Calculated properties

We ran r2SCAN+rVV10 on the reaction Hf(MeCp)2Me(OMe) → Hf(MeCp)2(OMe)* + Me* (Hf(MeCp)2Me(OMe) = methoxo(methyl)bis(methylcyclopentadienyl)hafnium) at a full inhibitor layer of butanethiol (bound by BuSH → C4H9S* + ½ H2; 6.1 per nm²), less one molecule per cell, on pristine Cu(111) (cell footprint 1.48 nm²) (remark: a surface atom is drawn up, over an unknown barrier; an unconfirmed saddle) and found that its TS bond length of the reacting Hf–C pair is 3.26 Å and its TS bond length of the reacting C–Cu pair is 2.07 Å.
When one impact of a neutral 15 eV Ar atom on Si(100)-2×1 fully covered by Cl-Si-Si-Cl dimers (incident along the normal, aimed at a point 0.1 Å from the highest Si atom, on a line that passes 0.75 Å from Cl 1.9 Å above the top and 0.10 Å from Si at the top, slab at 0 K, at the moment of the greatest force on the projectile) is calculated with r2SCAN molecular dynamics (remark: one trajectory, not a mean), the force experienced by the projectile is 19.0 eV/Å, the nearest-neighbour projectile–Cl separation dNN is 1.86 Å, the projectile depth coordinate measured from the host's highest atom (positive into the solid) is -3.35 Å and the kinetic energy of the projectile is 5.33 eV.
We ran GGA-PBEsol on polar orthorhombic (Pca21) ZrO2 with Y on 6.25% of the cation sites, Ge on 3.12% of the cation sites and compensating vacancies on 1.56% of the O sites (stress-free, one quasi-random Zr29Y2GeO63 cell) (remark: not checked against measurements) and found that its mean optical dielectric constant is 5.39.
When the reaction OH(surface) + HCl(g) → Cl(surface) + H2O(g) on hydroxylated α-Al2O3(0001) (15.3 nm⁻² bridging OH) with 0.7 nm⁻² of the OH exchanged for Cl (simulation cell with a 1.37 nm² cross-section parallel to the surface) is calculated with RPA@PBEsol//r2SCAN+rVV10 (remark: not checked against measurements), the cumulative average reaction energy up to this coverage, starting from zero is 0.40 eV.
When Al-doped, O-deficient tetragonal Hf0.5Zr0.5O2 (P42/nmc) with Al on 6.25% of cation sites and compensating vacancies on 1.56% of O sites (coherent with the (001) plane of the polar phase at -2% biaxial strain, in its own most stable orientation, one SQS supercell (Hf15Zr15Al2O63)) is calculated with r2SCAN+rVV10, the effective number of nearest neighbors of O is 3.2 and the average bond distance of O to its bonded neighbors is 2.102 Å.
When a free-standing (-111) slab of monoclinic (P21/c) HfO2 with 6 cation layers (bare, doped with 1 Al for Hf and 1 F for O per 44 Å² cell, dopants in the second cation layer) is calculated with PBEsol on r2SCAN+rVV10 geometries (remark: not checked against measurements), the solution energy (taking up corundum and HF and giving off monoclinic HfO2 and H2O) is 0.273 eV per Al and the Δ(E_vac,near − E_vac,far) on doping (faces near to and far from the dopants) is 0.04 eV.
When a polar o-phase (Pca21) ZrO2 (111) film with 2 layers of metal ions and vacuum on both sides (polarized along c, with OH⁻ and H⁺ bound to the positive and negative surfaces respectively, each at a coverage of 1 per 46 Å²) is calculated with one-shot HSE06 on r2SCAN+rVV10 orbitals and geometries (remark: not checked against measurements; sensitive to the arrangement of H; the k-mesh can miss a band edge), the electron affinity from the bulk CBM at the positive polar surface is 2.03 eV and the electron affinity E_vac − EC (bulk EC, surface with negative bound polarization charge) is 1.71 eV.
When the reaction CH3CH2CH2CH* → CH3CH2CH2C* + H* on Si-terminated HfSi(210) (axes b < c < a) is calculated with harmonic transition-state theory on RPBE//rev-vdW-DF2, the lg(k_fwd/s⁻¹) at 200 °C is 2.5, the lg(k_fwd/s⁻¹) at 300 °C is 4.4, the lg(k_fwd/s⁻¹) at 400 °C is 5.8 and the base-10 logarithm of the per-site reverse rate constant in s⁻¹ at 300 °C and unit coverages is 7.3.
When wurtzite AlN with P on 8.33% of the anion sites (stress-free, Al48P4N44 cell) is calculated with HSE, the static dielectric constant perpendicular to c at fixed strain is 8.37 and the εzz (static, z ∥ c) at constant strain is 10.53.
When a tin dopant on a silicon site paired with a hydrogen interstitial defect in alpha-quartz SiO2 in No. 154 (charge -1, C1 symmetry, local vibrational mode: the highest of 2, mainly a stretch of O-H) is calculated with HSE06 at r2SCAN's lattice (remark: rough, as the stretch pulls hard on its neighbours), the vibrational wavenumber in the harmonic approximation using a cell with 72 sites and a single k point is 3197 cm⁻¹.
We ran ωB97M(2) with measured sublimation enthalpies and rev-vdW-DF2's formation energy of the solid on the reaction [NiCl2]2(g) + 8/7 SiH3CH3(g) → Ni2Si(s) + 1/7 SiCl4(g) + 8/7 CH3(g) + 24/7 HCl(g) (remark: the same calculation in ωB97M-V missed its lab check) and found that its enthalpy change of the reaction at 298 K is -0.55 eV.
We ran rev-vdW-DF2 on Co(C2H5)Cl on Co(0001) and found that its Co–Cl bond distance in the adsorbate is 2.19 Å.
When a shorted capacitor of tetragonal (P4mm) PbZr0.5Ti0.5O3 (001) between Cu(001) electrodes (17 cation planes thick, ending in PbO, ordered alloy, fcc Cu strained to fit the film, single domain) is calculated with RPBE on r2SCAN+rVV10 geometries (remark: the same calculation in r2SCAN+rVV10 missed its lab check; an interface reacted; includes any change in the interface's bonding), the change in electron Schottky barrier height on polarization reversal (P away from minus toward the electrode) is 0.13 eV.
We ran r²SCAN on wurtzite GaN with 8.33% Ca and 8.33% Ti on the cation sublattice (relaxed lattice parameters and positions (zero stress), one Ga40Ca4Ti4N48 SQS, no configurational averaging) (remark: not checked against measurements) and found that its a-axis lattice constant is 3.246 Å and its c-axis lattice constant is 5.216 Å.
When an O atom (bonded to 1 In, 1 Ga and 2 Zn; 2.89 Å from the defect) at an O vacancy (charge 0; the missing O was bonded to 1 In, 1 Ga and 2 Zn; nearest metals Ga at 1.5 Å, In at 2.0 Å, Zn at 2.1 Å, Zn at 2.8 Å and Zn at 2.9 Å) in a-In–Ga–Zn–O with cation ratio In:Ga:Zn = 5:1:6 is calculated with r²SCAN (remark: such values missed their lab check; a learned potential made the glass), the nuclear quadrupole coupling constant C_Q of ¹⁷O is 4.17 MHz and the ηQ is 0.81.
We ran HSE06-D3(BJ)//r2SCAN+rVV10 on the etch reaction ZnCl2(s) + PMe3(g) → ZnCl2(PMe3)(g) of bulk ZnCl2 in Pna21 (remark: only r2SCAN+rVV10 has a lab check's verdict) and found that its total reaction energy per atom removed is 0.48 eV.